DFT results

r2SCAN+rVV10 run on antiperovskite Co3SnC [Pm-3m, No. 221], As_{Sn} center, substitution level 1/7 finished: density of states within about 0.4 eV of the Fermi level = 0.510 states/eV per atom, spin polarisation near the Fermi level = -35.41 %, net spin moment of the cell = 21.11 μB, largest spin moment on one atom = 1.065 μB
r2SCAN+D3(BJ)-ATM run on ZrPtZn [P-62m, No. 189] finished: density of states within about 0.4 eV of the Fermi level = 0.591 states/eV per atom
r2SCAN run on Nb3Rh7 [P-1, No. 2] finished: density of states within about 0.4 eV of the Fermi level = 0.642 states/eV per atom
r2SCAN run on Y3TiGa12 [P4/mmm, No. 123] finished: density of states within about 0.4 eV of the Fermi level = 0.393 states/eV per atom
r2SCAN run on Zr3PdZn8 [Cm, No. 8], neutral V_{Zn} center (site 1 of 4), periodic cell with 36 atoms finished: density of states within about 0.4 eV of the Fermi level = 0.570 states/eV per atom
mBEEF run on TiRuAl5 [P4/mmm, No. 123], neutral Ru_{Al} center (11-fold site), periodic cell with 28 atoms finished: density of states within about 0.4 eV of the Fermi level = 0.453 states/eV per atom
PBEsol run on In3Sn [I4/mmm, No. 139] (remark: doubtful) finished: density of states within about 0.4 eV of the Fermi level = 0.396 states/eV per atom
r2SCAN+rVV10 run on Ru3IrCu2Al6 [P4/mmm, No. 123], neutral V_{Al} center (next to 6 Al, 4 Cu and 4 Ir), periodic cell with 48 atoms finished: density of states within about 0.4 eV of the Fermi level = 0.452 states/eV per atom
HISS run on Ca4Ir [Pm-3m] finished: density of states within about 0.4 eV of the Fermi level = 0.487 states/eV per atom
r2SCAN run on L12-ordered CrPt3, Sn_{Pt} center, substitution level 1/24 finished: density of states within about 0.4 eV of the Fermi level = 0.955 states/eV per atom, spin polarisation near the Fermi level = 58.04 %, largest spin moment on one atom = 3.221 μB
PBEsol run on Ti9Fe2Au16 [Imm2, No. 44], middle pair finished: density of states within about 0.4 eV of the Fermi level = 0.476 states/eV per atom, interaction energy of the pair (negative for attraction) = 0.329 eV
PBEsol run on Ag4Sn3Se8 [R-3m, No. 166], neutral V_{Sn} center, periodic cell with 30 atoms finished: density of states within about 0.4 eV of the Fermi level = 0.363 states/eV per atom